Computed values

formula; system; theory; remark; Zn 2p chemical shift in binding energy, referenced to the average of all Zn sites in the defect-free film [eV]
amorphous InGaZnO4 (cooled at 3 K/ps); "Zn atom (with a share of the trapped electrons; neighbours O at 1.95, 1.95 and 2.04 Å; nearest metal Zn at 2.51 Å; 1.44 Å from the defect) at an O vacancy (charge 0; the missing O was bonded to 1 In, 1 Ga and 2 Zn; nearest metals Zn at 1.4 Å, Zn at 1.7 Å, In at 2.3 Å, Ga at 2.7 Å and Ga at 3.1 Å)"; LAK ΔSCF on r²SCAN geometries; "not checked against measurements; a learned potential made the glass; includes a lasting rearrangement of the glass"; -0.34